Computed values

r²SCAN on HSE06 geometries gives interstitial W in 4H-SiC [P63mc] (4H polytype, charge +1, spin 1/2, about C3v symmetry, nucleus: C with 4 Si at 1.88 to 2.00 Å and 1 W at 2.31 Å, 2.31 Å from the atom with the most spin, mean of 3 alike) (remark: in a test radical the isotropic part was over 25% off the all-electron value) a ¹³C isotropic hyperfine parameter a_iso of -5.05 MHz and a ¹³C anisotropic hyperfine parameter b (A∥ = a + 2b) of 0.29 MHz.
PBEsol on HSE06 geometries gives aluminum on a lattice site (Al_C) in C [#227] (charge +1, spin 1, about C3v symmetry, nucleus: C with 4 C at 1.50 to 1.56 Å, 1.5 Å from the atom with the most spin, mean of 6 alike) (remark: probably depends on the cell's size) a ¹³C isotropic hyperfine parameter a_iso of -2.06 MHz, a ¹³C anisotropic hyperfine parameter b (A∥ = a + 2b) of 1.43 MHz and a spin density integrated over the atom's Voronoi cell of 0.023 electrons.